Simulation summary

Calculations on a substitutional yttrium impurity (Y_Ge) in Ge-I (in its lowest form at each charge) with r²SCAN yield a relaxation volume (charge +1, Fermi level at the valence band top) of 14.8 Å³, a relaxation volume (charge +1, Fermi level at the conduction band bottom) of 22.3 Å³, a slope of the formation energy with tensile biaxial strain in the (001) plane (charge +1, Fermi level at the valence band top) of -86 meV/%, a slope of the formation energy with tensile strain under uniaxial stress along [110] (charge +1, Fermi level at the valence band top, minimum over orientations) of -108 meV/% and a slope of the formation energy with tensile strain under uniaxial stress along [110] (charge +1, Fermi level at the valence band top, maximum over orientations) of 23 meV/%.
Calculations on an O atom (bonded to 3 Ga; 3.29 Å from the defect) at an O vacancy holding one H (charge -1; as H on metal; the missing O was bonded to 3 Ga; nearest metals Ga at 1.7 Å, Ga at 1.9 Å, Ga at 2.3 Å, Ga at 3.4 Å and Ga at 3.6 Å) in Ga₂O₃ (amorphous) with LAK on r2SCAN geometries (remark: such values missed their lab check; a learned potential made the glass; metals trap two of the electrons, and in HSE06 such forms are almost never as stable as charge +1) yield a quadrupole coupling C_Q of ¹⁷O of 4.60 MHz.
With HSE06 on r2SCAN geometries, we obtain for a Zn atom (bonded to 5 O; 2.61 Å from the defect) at interstitial H (charge -1; as a hydroxyl; nearest metals In at 2.5 Å, In at 2.6 Å, Zn at 2.6 Å, Zn at 2.8 Å and In at 2.9 Å) in In-Ga-Zn oxide (amorphous, 1:1:2 metal atomic ratio) (remark: such values missed their lab check; a learned potential made the glass; metals trap two of the electrons, and in HSE06 such forms are almost never as stable as charge +1) a quadrupole coupling C_Q of ⁶⁷Zn of 15.0 MHz.
With RPBE on r2SCAN geometries, we obtain for zinc diffusing by the vacancy mechanism in Al₂Cu (I4/mcm, #140) (on Al's site, paired with a vacancy of Al) (remark: not checked against measurements; activation energies built on it missed their lab check) a migration barrier (within the (110) plane) of 0.67 eV, a upper bound on the migration barrier (in all three dimensions) of 0.89 eV and a top of the highest hop in which the guest moves (above the lowest guest-vacancy pair) of 0.48 eV.
Calculations on adsorbed CH₃CHNCH₃ on Al-terminated RuAl(100) with r2SCAN+rVV10//rev-vdW-DF2 (remark: the same calculation in rev-vdW-DF2 missed its lab check on binding energies) yield a harmonic free energy of adsorption at 10 Pa (200 °C) of 0.03 eV, a harmonic free energy of adsorption at 10 Pa (300 °C) of 0.32 eV and a harmonic free energy of adsorption at 10 Pa (400 °C) of 0.60 eV.
Calculations on the etch reaction ZrF4(s) + 3 CH4(g) → ZrF(CH3)3(g) + 3 HF(g) of solid ZrF₄ (C2/c) with ωB97M-V//r2SCAN+rVV10 (remark: only r2SCAN+rVV10 has a lab check's verdict) yield an overall reaction energy per atom removed of 9.90 eV.
Calculations on oxygen vacancy in amorphous In–Ga–Zn–O (In:Ga:Zn = 4:1:1) (174-atom sample no. 4, Fermi level at the conduction band minimum, against ½O2) with HSE06 (relaxed in HSE06) (remark: a learned potential made the glass; not checked against measurements; corrected for the glass's own relaxation) yield a formation energy at the most stable site (charge +2) of 1.01 eV.
With rev-vdW-DF2, we obtain for the splitting of surface-bound BH into boron and hydrogen adatoms on the (211) face of iridium precovered with 14.6 fluorine atoms per square nanometer (1.09 nm² cell) (remark: not checked against measurements; the layer rearranges into a higher form than its reference, and a lower one may exist; an adsorbed state may be short-lived; the layer has a lower arrangement that the search missed; the products may have a lower form, or attract) a reaction energy (each species adsorbed separately) of 1.05 eV.
With r2SCAN ΔSCF on r2SCAN+rVV10 geometries, we obtain for an N atom (in FN; bonded to F, and to 3 Ru of the surface) of reacted NF3 (split into FN (on Ru) and 2 × F (on Ru)) on 0.25 ML O(hcp)/Ru(0001)-(2×2) (coverage 0.99 per nm²) (remark: not checked against measurements; other products may be lower) a core-level N 1s binding-energy shift (relative to N bonded to 3 F in gaseous NF3, after adding the adsorbate-free surface's work function) of -10.01 eV, an initial-state part of the N 1s shift (relative to N bonded to 3 F in gaseous NF3, after adding the adsorbate-free surface's work function) of -4.30 eV and a final-state (screening) part of the N 1s shift (relative to N bonded to 3 F in gaseous NF3, after adding the adsorbate-free surface's work function) of -5.71 eV.
With PBE0-D3(BJ)//ωB97X-D3(BJ), we obtain for the gas-phase dissociative ionization e⁻ + Zr(NHMe)4 → Zr(NHMe)3⁺ + NHMe + 2 e⁻ (remark: not checked against measurements) a thermochemical threshold energy at 0 K of 9.11 eV.
Calculations on an O atom (bonded to 3 Al at 1.76 to 2.01 Å; 1.3 Å into the amorphous Al2O3 from the interface) in a stack of amorphous Al₂O₃ with an orthorhombic Hf₀.₅Zr₀.₅O₂(100) overlayer with HSE06 ΔSCF (remark: atoms' shifts narrowly missed their lab check; one small model of the interface; the alloy is an ordered stand-in; includes this model's interface dipole) yield a core-level O 1s binding-energy shift (relative to the mean line inside the orthorhombic Hf0.5Zr0.5O2) of 1.03 eV.
With LC-ωPBE-D3(BJ)/SMD//B3LYP-D4, we obtain for the aqueous cleavage of the Si-O bond of Si(OSiH3)(OH)2-OSiH3 (a cluster model of SiO2) by NH3 (3 further explicit waters, etchant at 1 mol/L, associative path) (remark: this method missed its lab check) a Gibbs energy barrier at 25 °C (largest rise from the reactants or any minimum reached first) of 116.9 kJ/mol and a log10 of the Eyring rate per bond in s⁻¹ (25 °C, 1 mol/L of etchant) of -7.7.
With r2SCAN + T-matrix and Boltzmann transport, we obtain for indium-site antimony (Sb_In) in bixbyite In₂O₃ (S6-symmetric In site, charge +2, no free-carrier scattering, 1e20 defects/cm³) (remark: this method missed its lab check on dopants that give free carriers) a mean phonon-defect scattering rate from the mass change alone (0.5 THz) of 5.8e-05 ns⁻¹, a mean phonon-defect scattering rate from the mass change alone (1 THz) of 0.00095 ns⁻¹, a mean phonon-defect scattering rate from the mass change alone (1.5 THz) of 0.0054 ns⁻¹, a mean phonon-defect scattering rate from the mass change alone (2 THz) of 0.022 ns⁻¹, a mean phonon-defect scattering rate from the mass change alone (3 THz) of 0.40 ns⁻¹ and a mean phonon-defect scattering rate from the mass change alone (4 THz) of 0.35 ns⁻¹.
Calculations on Ta on Hf's site next to interstitial H in HfZrO4 (Pc) (polar orthorhombic phase, Hf and Zr in alternate (001) planes, charge 0, C1 symmetry, local vibrational mode: the 2nd highest of 3) with r²SCAN yield a share of the mode's kinetic energy (on the defect's H) of 0.94 and a share of the mode's kinetic energy (on an O 2.10 Å from the defect's H) of 0.03.
With RPBE, we obtain for the Σ19 [1̄11](532) symmetric tilt boundary in face-centred cubic Au (remark: not checked against measurements) a work of separation of 0.95 J/m².
With ωB97X-D3(BJ), we obtain for the gas-phase ligand exchange MoO2F2 + AlCl3 → MoO2ClF + AlCl2F a Mo-Cl distance (new bond in the first product) of 2.24 Å, a Mo-Cl Mayer bond order (new bond in the first product) of 0.99, a Hirshfeld charge on the Mo in the first product of 0.99 e, a Al-F distance (new bond in the second product) of 1.64 Å, a Al-F Mayer bond order (new bond in the second product) of 1.15 and a Hirshfeld charge on the Al in the second product of 0.64 e.